Simulation summary

[r2SCAN meta-GGA] TaSn2TiS8, nanosheet: work function = 5.8 eV
[r²SCAN+D3(BJ)] NbZr3Se8 (R-3m, no. 166), nanosheet, 2 layers: work function = 5.2 eV
[HSE06 hybrid DFT] Bi2GaIn6, film, in (001) orientation,, about 8 Å thick (on the ordered crystal's own axes): work function = 3.6 eV
[GGA-PBEsol] VSe2, neutral V-on-Se antisite in a sheet, 36-atom cell (remark: doubtful): work function = 5.3 eV
[r²SCAN+rVV10] cementite-type Cr3C(001) surface, 11.2 Å film: work function = 4.7 eV
[DFT-LDA] Ga2Co2Sr, film, in (100) orientation,, about 10 Å thick: work function = 3.3 eV
[HSE06 hybrid DFT] AgAl (C2/m), (100) surface, 8.2 Å film: work function = 4.4 eV
[HSE06 hybrid DFT] LaC8(10-11) surface (P6/mmm, no. 191), 9.5 Å film: work function = 1.7 eV